Computed values

Q: What does GGA-PBEsol give for a two-dimensional structure of gallium monosulfide?
A: The CBM depth below vacuum is 3.8 eV.

Q: What does HSE give for a two-dimensional structure of ScBiSb2S6 (remark: doubtful)?
A: The CBM depth below vacuum is 4.9 eV.